At the r2SCAN level, CaHf2O5 (#63) (+0.75% biaxial strain parallel to (001)) shows an effective mass of electrons of 1.79 m_0. According to PBEsol, MgZnSe2 (P3m1) has an effective mass of electrons of 0.13 m_0.